At the r2SCAN+U level, CuFeO2 (I213) shows a calculated minimum direct band gap of 1.64 eV.